Simulation summary

Al$_{3}$Ga$_{3}$ScN$_{7}$ (Cm) / r2SCAN / hole effective mass m$_{h}$* harmonically averaged over directions 1.070 m_0
BaLi$_{2}$GeO$_{4}$ (I$\bar{4}$2m) / RPA@r²SCAN (remark: doubtful: it includes the strain energy of another functional's geometry) / ΔE$_{f}$ -2.4 eV atom⁻¹